{"compound": "LaLuN2", "space_group": "#123", "method": "LDA", "remark": "doubtful: the cell and its end members may not have kept one structure", "enthalpy of mixing ΔH_mix from the Fm-3m end members LuN and LaN [meV per atom]": 198.3}